crystal & space group & case & method & result & expt. \\
\hline
MoAl4 & Cm & - & r2SCAN meta-GGA & mass density 4.29 g/cm3; decomposition energy ΔE$_{d}$ (compound minus competing phases) 45 meV atom⁻¹; cohesion energy 4.26 eV/atom; total density of states (TDOS) at E$_{F}$ 0.37 per eV per atom & density 4.287 g/cm³ (X-ray) \\
In$_{2}$K$_{3}$Te$_{4}$ & P-1, #2 & - & r2SCAN meta-GGA & mass density 3.66 g/cm3; decomposition energy ΔE$_{d}$ (compound minus competing phases) 51 meV atom⁻¹; cohesion energy 2.73 eV/atom & - \\
HfCoGe2 & Pbam & - & r2SCAN meta-GGA & mass density 10.52 g/cm3; decomposition energy ΔE$_{d}$ (compound minus competing phases) 37 meV atom⁻¹; cohesion energy 5.15 eV/atom; total density of states (TDOS) at E$_{F}$ 0.45 per eV per atom & - \\
Cu$_{15}$Sr$_{8}$TlO$_{16}$ & C2, #5 & spin-restricted & HSE06 hybrid DFT & mass density 5.69 g/cm3 & - \\
ZnAlPSe & R3m & - & r2SCAN meta-GGA & mass density 3.91 g/cm3; decomposition energy ΔE$_{d}$ (compound minus competing phases) 9 meV atom⁻¹; cohesion energy 3.53 eV/atom & - \\
aragonite CaCO$_{3}$ & Pnma, #62 & - & r2SCAN meta-GGA & mass density 2.97 g/cm3; decomposition energy ΔE$_{d}$ (compound minus competing phases) -223 meV atom⁻¹; cohesion energy 6.08 eV/atom & density 2.94 g/cm³ (orthorhombic, single crystal); CaCO3 (R-3c): cohesive energy 5.916 eV per atom \\
Pd$_{2}$LaGe$_{2}$ & I4/mmm, #139 & - & r2SCAN meta-GGA & mass density 8.47 g/cm3; decomposition energy ΔE$_{d}$ (compound minus competing phases) -27 meV atom⁻¹; cohesion energy 4.86 eV/atom; total density of states (TDOS) at E$_{F}$ 0.52 per eV per atom & - \\
BaAg2Hg2O4 & P4/nbm & - & r2SCAN meta-GGA & mass density 8.24 g/cm3; decomposition energy ΔE$_{d}$ (compound minus competing phases) -11 meV atom⁻¹; cohesion energy 3.18 eV/atom & - \\
Nb$_{12}$MnBi$_{3}$O$_{36}$ & P1, #1 & - & r2SCAN meta-GGA & mass density 5.88 g/cm3; decomposition energy ΔE$_{d}$ (compound minus competing phases) 36 meV atom⁻¹; cohesion energy 6.26 eV/atom & - \\
A15 Mo$_{3}$Ge & - & - & r2SCAN meta-GGA & mass density 9.96 g/cm3; decomposition energy ΔE$_{d}$ (compound minus competing phases) -85 meV atom⁻¹; cohesion energy 5.35 eV/atom; total density of states (TDOS) at E$_{F}$ 0.46 per eV per atom & density 9.7 g/cm³ (cubic) \\
zinc-blende InSb & F-43m & - & r2SCAN+rVV10 & mass density 5.65 g/cm3; decomposition energy ΔE$_{d}$ (compound minus competing phases) -185 meV atom⁻¹; cohesion energy 2.91 eV/atom & density 5774 kg/m³ (zincblende, 300 K), cohesive energy 128.5 kcal/mol \\
Tb2SeS & R3m & - & r2SCAN meta-GGA & mass density 7.80 g/cm3; decomposition energy ΔE$_{d}$ (compound minus competing phases) -4 meV atom⁻¹; total density of states (TDOS) at E$_{F}$ 0.13 per eV per atom & - \\
Bi$_{2}$AuNi & P-3m1, #164 & - & r2SCAN+rVV10 & mass density 12.66 g/cm3; decomposition energy ΔE$_{d}$ (compound minus competing phases) -10 meV atom⁻¹; cohesion energy 3.47 eV/atom; total density of states (TDOS) at E$_{F}$ 0.44 per eV per atom & - \\
Hf$_{3}$Ge & P4$_{2}$/n, #86 & - & DFT (PBEsol) & mass density 12.80 g/cm3; decomposition energy ΔE$_{d}$ (compound minus competing phases) 22 meV atom⁻¹; total density of states (TDOS) at E$_{F}$ 0.87 per eV per atom & - \\
FeHf$_{2}$Si$_{2}$ & C2/m, #12 & - & r2SCAN meta-GGA & mass density 9.95 g/cm3; decomposition energy ΔE$_{d}$ (compound minus competing phases) 8 meV atom⁻¹; cohesion energy 6.09 eV/atom; total density of states (TDOS) at E$_{F}$ 0.45 per eV per atom & - \\
lutetium bismuth aluminum oxide (Lu7Bi8AlO32) & C2, monoclinic & - & r2SCAN meta-GGA & mass density 9.56 g/cm3; decomposition energy ΔE$_{d}$ (compound minus competing phases) 42 meV atom⁻¹; cohesion energy 5.09 eV/atom & - \\